Formula  Space group  Functional  Real dielectric function ε1(633 nm)  Im(ε) at 633 nm
tetragonal Au₂RhIn  I4̄m2, No. 119  DFT (r2SCAN)  -0.12  16
SnTa3Se6  P63/mcm  DFT (r2SCAN)  10  9.1
monoclinic La₃Pt₃Al₈  C2/m, No. 12  DFT (r2SCAN)  -0.98  23
monoclinic Pd₃Pt₂Sn₂  C2/m, No. 12  DFT (r2SCAN)  -5.7  15